SiHCl3* → SiCl3* + H* step on IrSi(011) with Si termination, axes b < a < c, and 5.1 F per nm² preadsorbed, surface cell area 1.57 nm² | RPBE//rev-vdW-DF2 | energy of the transition state less that on the clean surface, both relative to the gas: 0.60 eV
a-InZnO (In:Zn = 1:3), O atom (bonded to 1 In and 3 Zn; 2.85 Å from the defect) at an O vacancy holding one H (charge -1; as H on metal; the missing O was bonded to 1 In and 3 Zn; nearest metals Zn at 1.9 Å, Zn at 2.1 Å, Zn at 2.1 Å, In at 2.2 Å and Zn at 3.1 Å) | r²SCAN (remark: such values missed their lab check; a learned potential made the glass; it may ionize in a larger cell; metals trap two of the electrons, and in HSE06 such forms are almost never as stable as charge +1) | quadrupole coupling C_Q of ¹⁷O: 2.54 MHz | field-gradient asymmetry η: 0.19
indium phosphide, point defect W_In, charge-neutral, 1 unpaired spin | HSE06 (partly with r²SCAN force constants) + T-matrix and Boltzmann transport (remark: the same calculation in r2SCAN missed its lab check; leaves out scattering by the defect's spin or reorientation; from a small supercell, whose images affect the defect strongly) | lattice thermal conductivity at 300 K (1e17 defects/cm³): 71.6 W/(m K) | lattice thermal conductivity at 300 K (1e18 defects/cm³): 70.3 W/(m K) | lattice thermal conductivity at 300 K (1e19 defects/cm³): 60.9 W/(m K) | lattice thermal conductivity at 300 K (1e20 defects/cm³): 34.8 W/(m K) | lattice thermal conductivity at 300 K (1e21 defects/cm³): 15.4 W/(m K)
diffusion of Be along the coincidence interface between Rh(111) and Ti-terminated TiN(111), surface cell ratio 16:13, misorientation 13.9°, ε1 = -0.4% and ε2 = -0.4% in TiN | r²SCAN (remark: this method missed its lab check; an idealized interface; metastable, as the host can rebuild around the defect) | energy of the pair of substitutional Be and a vacancy on Rh sites above the most stable state of Be there: 1.42 eV
baddeleyite (zirconia), Cl_O-Ga_Zr associate, charge -2, on the O site with 3 Zr at 2.05 to 2.16 Å, atom: Ga with 3 O at 1.89 to 2.24 Å, 1 Cl at 2.54 Å and 1 Zr at 2.87 Å, part of the defect | PBEsol ΔSCF on r²SCAN geometries (remark: such values missed their lab check, which had only other elements) | core-level Ga 2p binding-energy shift (relative to Ga on Zr's site at charge -1): -1.01 eV
loss of one H atom from adsorbed HfHCl2 to the Hf/N-terminated HfN(100) surface, leaving HfCl2* and H* | RPBE//rev-vdW-DF2 | activation barrier from the adsorbed reactant: 0.75 eV
one P atom on a suspended h-BN monolayer with a V_B whose 3 rim atoms are O-substituted, at the transition state for permeation | rev-vdW-DF2 on r²SCAN+rVV10 geometries (remark: bonds of the sheet break open) | net spin moment: 1 μB
WBr5 + SiH2Cl2 → WBr4Cl + SiH2BrCl (gas-phase ligand exchange) | transition-state theory with Eckart tunneling on ωB97M-V//ωB97X-D3(BJ) (remark: not checked against measurements; strong spin-orbit coupling is left out) | log10 of the rate constant in cm³ molecule⁻¹ s⁻¹ (100 °C, high-pressure limit): -25.2 | log10 of the rate constant in cm³ molecule⁻¹ s⁻¹ (200 °C, high-pressure limit): -23.2 | log10 of the rate constant in cm³ molecule⁻¹ s⁻¹ (300 °C, high-pressure limit): -21.9 | log10 of the rate constant in cm³ molecule⁻¹ s⁻¹ (400 °C, high-pressure limit): -20.9
gas-phase addition of GeH4 to WO2Cl2 to form W(GeH3O)(OH)Cl2 | PW6B95-D3(BJ)//ωB97X-D3(BJ) (remark: not checked against measurements; strong spin-orbit coupling is left out) | reaction enthalpy at 298 K: 74.2 kJ/mol
the first transition state in the aqueous cleavage of the Si-N bond of Si(NH2)3-NH2 (a cluster model of silicon nitride) by NH3, 3 further explicit waters, etchant at 1 mol/L, associative path; at this point: Si-N forms | B3LYP-D4/C-PCM | Si-N distance (bond to the leaving group): 1.753 Å | magnitude of the imaginary frequency: 130 cm-1 | Si-N distance (forming bond): 2.516 Å | angle between the forming bond and the bond to the leaving group: 79 degrees
sapphire (alumina), N_O-Si_Al associate, ground-state configuration in each charge state | r²SCAN (remark: not checked against measurements) | lowest principal value of the elastic dipole (positive if it expands the crystal) (charge -2, Fermi level at the valence band top): 5.1 eV | middle principal value of the elastic dipole (positive if it expands the crystal) (charge -2, Fermi level at the valence band top): 26.6 eV | highest principal value of the elastic dipole (positive if it expands the crystal) (charge -2, Fermi level at the valence band top): 28.6 eV
amorphous 1:1:4 indium-gallium-zinc oxide, O atom (neighbours Zn at 1.90 Å (which has 4 O), Zn at 1.95 Å (4 O), Zn at 1.95 Å (3 O), Zn at 2.11 Å (4 O); 3.54 Å from the defect) at an O vacancy (charge +1; the missing O was bonded to 4 Zn; nearest metals Zn at 1.8 Å, Zn at 2.1 Å, Zn at 3.1 Å, Zn at 3.2 Å and In at 3.4 Å) | r²SCAN (remark: not checked against measurements; a learned potential made the glass; it may ionize in a larger cell; this form is never the stable one in HSE06) | isotropic ¹⁷O hyperfine coupling: -42.7 MHz | principal ¹⁷O hyperfine value (smallest in size): -33.7 MHz | principal ¹⁷O hyperfine value (middle in size): -33.8 MHz | principal ¹⁷O hyperfine value (largest in size): -60.5 MHz
Si(100)-2×1 surface saturated with H–Si–Si–OH dimers, all oriented the same way within a row, Ta atom (bonded to 5 F, and to O of the surface) of intact adsorbed TaF5, θ = 0.85 nm⁻² | r²SCAN ΔSCF on r²SCAN+rVV10 geometries (remark: not checked against measurements; the surface is metastable, as it has a lower form; less sure for a transition metal in a compound) | initial-state part of the Ta 4f7/2 shift (relative to Ta bonded to 5 F in gaseous TaF5): -1.05 eV
a 6-atom Co cluster on bare AlN(10-10), lowest form found, unreacted with the surface | r²SCAN+rVV10 (remark: this method missed its lab check; a larger cell may hold a lower, longer shape; the program warned about an electronic state; the flat form isn't level) | energy to detach one atom as an isolated adatom: 1.05 eV
the aqueous cleavage of the In-As bond of In(OH)2(H2O)-AsH2 (a cluster model of InAs) by OH⁻, 6 further explicit waters, etchant at 1 mol/L, hydrolysis | B3LYP-D4/C-PCM (remark: this method missed its lab check; the metal has fewer neighbors than in many solids, so may react far more easily than its film; the metal may hold too few waters; ωB97M-V's barriers on metals are below measured ones) | Gibbs energy rise at 25 °C (between the two points that set ωB97M-V's barrier): 119.2 kJ/mol
BN, recoiling B atom, hexagonal BN structure, bonded to 3 N, 192-atom cell at 0 K, at r2SCAN+rVV10's lattice, kicked along [-0.46 -0.54 1 -0.4], 46° from pointing at a bonded neighbour, on a line that passes 1.0 Å from the N atom 1.0 Å ahead, one trajectory after a recoil of 24.8 eV | HSE06 on r²SCAN geometries (remark: not checked against measurements) | energy stored in the relaxed damage: 13.16 eV
reaction Ti(CH3CH(CH3)O)4* → Ti(CH3CH(CH3)O)3* + CH3CH(CH3)O* on Si-terminated C54-TiSi2(111) precovered with 2.8 CH3CH(CH3)O per nm², surface cell area 1.82 nm² | harmonic transition-state theory on RPBE//rev-vdW-DF2 (remark: the surface itself rearranges; the search may have missed a lower arrangement of the layer; may be too fast, as any rise to the separated fragments isn't counted; the reactant is unbound in this method, so this means little) | log10 of the forward rate constant in s⁻¹ (200 °C): -23.3 | log10 of the forward rate constant in s⁻¹ (300 °C): -17.5 | log10 of the forward rate constant in s⁻¹ (400 °C): -13.5
cubic scandium oxide (Ia-3), point defect V_Sc, Sc site, CN = 6 (O), d_avg = 2.12 Å, M = 1 μB (q = -2), 0 μB (q = -3) | DD-r²SCAN (remark: one charge is never the lowest (negative U); such values missed their lab check) | relaxation energy (charge -2, from the geometry of charge -3): 1.27 eV | Huang Rhys factor (charge -2, from the geometry of charge -3): 24 | effective phonon energy (charge -2, along the -2/-3 configuration coordinate): 47 meV | relaxation energy (charge -3, from the geometry of charge -2): 1.43 eV | Huang Rhys factor (charge -3, from the geometry of charge -2): 25 | effective phonon energy (charge -3, along the -2/-3 configuration coordinate): 53 meV
free-standing graphene with a single C vacancy whose 3 rim atoms are replaced by N, periodic sheet of 71 atoms per cell | rev-vdW-DF2 on r²SCAN+rVV10 geometries | net spin moment: 0.72 μB
a-SiO2 between two Mo(110) contacts (1.8 extra O/nm²), Si atom (bonded to 4 O at 1.57 to 1.67 Å; 3.0 Å from the defect's centre; 4.5 Å into the amorphous SiO2 from the electrode's outer plane) at Mg on Si's site (3.2 Å into the amorphous SiO2 from the electrode's outer plane) in a stack | r²SCAN (remark: one small model of the interface; the stack has a lower, rebuilt form; includes a wider rearrangement of the stack) | Bader charge of Si (ground state): 3.35 e | gain of electrons on the atom with a core hole (in the bands within about 1 eV of the Fermi level): 0.00
amorphous phase of La2Si2O7, one Ar atom, static, min.-energy site, 1 cell, d(center–nearest atom) = 1.57 Å in pristine glass, min. contact d(Ar···O) = 3.03 Å | r²SCAN+rVV10 (remark: a learned potential made the glass; bonds of the glass change) | harmonic wavenumber of the guest with the glass held still (highest mode): 140 cm-1 | harmonic wavenumber of the guest with the glass held still (2nd highest mode): 120 cm-1 | harmonic wavenumber of the guest with the glass held still (3rd highest mode): 110 cm-1
a-GaZnO (Ga:Zn = 1:2), O atom (bonded to 4 Zn; 3.40 Å from the defect) at an O vacancy with one H 3.8 Å away (charge -1; as H on metal; the missing O was bonded to 2 Ga and 1 Zn; the metals nearest to the vacant site are Zn at 1.7 Å, Ga at 1.8 Å, Zn at 2.1 Å, Zn at 2.4 Å and Zn at 2.8 Å) | LAK on r²SCAN geometries (remark: such values missed their lab check; a learned potential made the glass; metals trap two of the electrons, and in HSE06 such forms are almost never as stable as charge +1) | quadrupole coupling C_Q of ¹⁷O: -2.67 MHz
gaseous MgCl(OMe), name: chloro(methoxo)magnesium | binary-encounter-Bethe (BEB) theory on Hartree-Fock orbitals with an ωB97M-V threshold (remark: this method missed its lab check) | peak total electron-impact ionization cross section: 10.5 Å²
WCl5 on the clean rutile SnO2(110) surface, molecularly adsorbed at 0.78 per nm² | r²SCAN+rVV10 (remark: not checked against measurements; the gap nearly closes, so it's sensitive to the cell and method; depends on the slab's thickness; at best metastable, as a reacted form is lower in r2SCAN+rVV10) | adsorption energy (negative if bound): -2.34 eV